Computed values

Crystal  Symmetry  Case  Method  Remark  Result
the reaction NH3* → NH2* + H* on Mo(321) precovered with 3.0 (CH3)3CN per nm²  -  1.67 nm² cell  optB88-vdW//rev-vdW-DF2  the same calculation in rev-vdW-DF2 missed its lab check on clean surfaces' barriers; the layer rearranges into a lower form than its reference; the layer has a lower arrangement that the search missed; counts from the reactant's rearranged layer; the top may be too high, as its layer is in a higher form than the reactant's; the search may have missed a lower arrangement of the layer  E_TS − E_IS, with the adsorbed reactant as initial state 0.82 eV
O dangling bond (backed by one Al and one H) near the interface of amorphous Al2O3 on monolayer WSe2  -  0.9 Å into the amorphous Al2O3 from interface 2, total charge 0, reaction: O-H + H′2 → O-H′ + HH′  HISS  one path at one site in one model; an end point may not be fully relaxed; not checked against measurements  energy of the initial state with respect to a lone neutral passivated site and a free H2 molecule 0.48 eV; relative energy of the final state (zero = neutral passivated site alone + H2 gas) 0.48 eV
monoclinic HfO2  -  complex of a La dopant on a Hf site and a Si dopant on a Hf site (La(Hf)–Si(Hf)), charge 0, spin 1/2, about C1 symmetry, nucleus: Hf with 7 O at 2.01 to 2.33 Å, 2.11 Å from the atom with the most spin  PBEsol on HSE06 geometries  a lower, rearranged state exists  atomic spin population (Voronoi partitioning) -0.001 electrons
amorphous InGaO_x (In/Ga = 1/5)  -  Ga atom (bonded to 5 O; 3.68 Å from the defect) at an O vacancy holding one H (charge -1; as H on metal; the missing O was bonded to 3 Ga; nearest metals Ga at 1.8 Å, Ga at 1.8 Å, Ga at 2.0 Å, Ga at 3.3 Å and Ga at 3.6 Å)  r²SCAN  such values missed their lab check; a learned potential made the glass; metals trap two of the electrons, and in HSE06 such forms are almost never as stable as charge +1  ⁷¹Ga quadrupolar coupling constant C_Q -13.5 MHz; electric-field-gradient (EFG) asymmetry η 0.77
single In atom adsorbed at a close-packed step of Cu(100)  -  -  RPBE  the same calculation in r2SCAN+rVV10 missed its lab check on barriers  terrace hopping barrier, upper terrace 0.181 eV; migration barrier along the step bottom, by hopping 0.120 eV; interlayer hopping barrier E_a, upper step edge → lower terrace 0.310 eV; E_ES (hopping), descent saddle relative to terrace saddle 0.157 eV; energy barrier for an adatom at the upper step edge to descend by exchange with a step-edge atom 0.495 eV; Ehrlich–Schwoebel barrier for exchange (step-descent saddle energy minus terrace saddle energy) 0.342 eV
baddeleyite (ZrO2)  -  Nb dopant on a Zr site (Nb(Zr)), charge 0, spin 1/2, about C1 symmetry, nucleus: O with 1 Nb at 2.05 Å and 2 Zr at 2.05 to 2.17 Å, 2.05 Å from the atom with the most spin  r2SCAN on HSE06 geometries  -  ¹⁷O quadrupolar coupling constant C_Q -1.25 MHz; atomic spin population (Voronoi partitioning) 0.028 electrons
Co_2 on TiN(111) terminated by a complete O layer in the sites of the next N layer, with one-third of the O atoms carrying H  -  lowest form found, unreacted with the surface  r2SCAN+rVV10  this method missed its lab check; rests on an intact structure that is metastable against reacting with the surface; an idealized termination  energy gain per atom on clustering of isolated adatoms (positive if clustering is favorable) 0.38 eV; energy required to detach a single atom from the cluster onto the bare surface as an isolated adatom 0.76 eV; cohesive energy per atom of the adsorbed cluster, including its bonding to the surface, vs. free atoms (positive = bound) 2.16 eV
amorphous InGaZnO4 with 6.9 OH per nm²  -  surface Zn atom (bonded to 4 O; 2.6 Å below the adsorbate-free surface's top heavy atom) beside the adsorbed product of the step O-BCl2* + H2O → O-BCl(OH)* + HCl (earlier: BCl3 binds at O-H and loses Cl as HCl), coverage 0.86 per nm²  r2SCAN ΔSCF on r2SCAN+rVV10 geometries  its lab check passed, but had no case like this; one small patch, and a learned potential made the glass; the surface is metastable, as it has a lower form; the product may have lower forms  Zn 2p3/2 CLS relative to the substrate component 0.22 eV; initial-state contribution to the Zn 2p3/2 core-level shift relative to the substrate peak 0.06 eV; final-state (screening) contribution to the Zn 2p3/2 binding energy shift from the substrate line 0.16 eV
p(2×2) asymmetric-dimer phase of clean Si0.5Ge0.5(100)  -  N atom (in C6H18N3Sn; bonded to 2 C and Sn, and to Si of the surface) of reacted Sn(NMe2)4 (split into C6H18N3Sn (on Ge and Si) and C2H6N (on Si)), coverage 0.82 per nm²  PBEsol ΔSCF on r2SCAN+rVV10 geometries  its lab check passed, but had no case like this; one random arrangement of the alloy; other products may be lower  N 1s BE (vs. E_vac of the adsorbate-free surface, one-point calibration to experiment) 404.29 eV
corundum (Al2O3)  -  complex of an Y dopant on an Al site and a Zr dopant on an Al site (Y(Al)–Zr(Al)), charge -1, spin 1, about C1 symmetry, nucleus: Al with 6 O at 1.74 to 2.04 Å, 3.31 Å from the atom with the most spin  DD-PBE0 on HSE06 geometries  -  ²⁷Al quadrupolar coupling constant -11.0 MHz; atomic spin population (Voronoi partitioning) 0.005 electrons
Pd2Al3  #164  unsupported 1.48-nm-thick nanosheet with (11-20) faces, made, 7 atomic layers, 300 K, current along [1-100]  PBEsol + non-self-consistent spin-orbit coupling on rescaled r2SCAN geometries  not checked against measurements  G_ball/W 9.51 G₀/nm; ballistic conductance per unit area 0.500 ×10¹⁵ S/m²; (G_bal/A)/(G_bal/A)_bulk 0.883; CRTA conductivity divided by the bulk value at identical τ 0.548
extra O atom at an interstitial site near the amorphous HfO2/amorphous InGaZnO4 interface  -  1.1 Å into the amorphous InGaZnO4 from interface 1, bonded to 1 Hf + 1 O + 1 Zn at charge +2, bonded to 2 In + 1 Zn at charge -2  r²SCAN  one site in one model; shallow levels aren't counted; includes a wider rearrangement of the stack; the defect moves or rebonds away from this site  lowest-formation-energy charge state with the Fermi level at the valence band edge of amorphous InGaZnO4 2 e; stable charge state at the CBM of amorphous InGaZnO4 -2 e
protonolysis reaction Ta(CH3)2(NH2)Cl2(g) + NH3(g) → Ta(CH3)(NH2)2Cl2(g) + CH4(g)  -  -  transition-state theory with Eckart tunneling on CCSD(T)//ωB97X-D3(BJ)  the same calculation in ωB97M-V missed its lab check on rates; its basis overbinds saddles with such heavy atoms, so the barrier is probably too low  common logarithm of the high-pressure limiting rate coefficient in cm³ molecule⁻¹ s⁻¹ at 100 °C -21.4; common logarithm of the high-pressure limiting rate coefficient in cm³ molecule⁻¹ s⁻¹ at 200 °C -19.9; common logarithm of the high-pressure limiting rate coefficient in cm³ molecule⁻¹ s⁻¹ at 300 °C -18.9; common logarithm of the high-pressure limiting rate coefficient in cm³ molecule⁻¹ s⁻¹ at 400 °C -18.1
amorphous InGaO_x (In/Ga = 2/1)  -  O atom (bonded to 2 In and 2 Ga; 3.43 Å from the defect) at interstitial H (charge +1; as a hydroxyl; nearest metals Ga at 2.6 Å, In at 2.7 Å, In at 2.8 Å, In at 2.8 Å and Ga at 3.1 Å)  r²SCAN  not checked against measurements; a learned potential made the glass; without the cell's charged background, about 0.2 eV higher per unit of positive charge; with the core hole its sign may differ  O 1s BE shift (initial state only) vs. mean O BE of the defect-free film 0.48 eV; initial-state chemical shift of the O 1s XPS binding energy from the same atom's defect-free value 0.29 eV
cubic BAs  F-43m  interstitial H, charge +1, Cs symmetry, local vibrational mode: the 2nd highest of 3  r²SCAN  less sure, as it changed much with one k-point  harmonic frequency 903 cm-1; harmonic frequency with ¹⁰B replacing one ¹¹B atom 1.26 Å from the defect's H 917 cm-1
YAG (Y3Al5O12)  #230  Rh dopant on an Al site (Rh(Al)), on the 16a site with 6 O neighbours at a mean 1.92 Å  DD-RSH-CAM  -  emission FWHM at 300 K for electron capture in charge state +1 0.71 eV